Sc4AsTeSeS (No. 10) by LDA -> V/N 19.5 Å³ per atom
Rb2K2MgP2 (R-3m) by PET-OMat-S (machine-learned potential) -> V/N 39.6 Å³ per atom